Calculated properties

Co3CuNi4 (No. 10)
functional: HSE06
remark: doubtful: it includes the strain energy of another functional's geometry
Co3Ni5–Co3Cu5 mixing energy (P2/m endmembers as reference): 41.68 meV atom⁻¹